DFT results

Q: What does PET-OMAD-S (machine-learned potential) give for the Pb_Ga defect in Hf6RuGa2 (P-62m) (1 of 6 replaced)?
A: The substitution energy is 0.83 eV.

Q: What does PBEsol+D3(BJ) give for I substituting for Te in 1T-SiTe2 (P-3m1) (1 in 36) (remark: doubtful: it includes the strain energy of another functional's geometry)?
A: The substitution energy is -0.74 eV.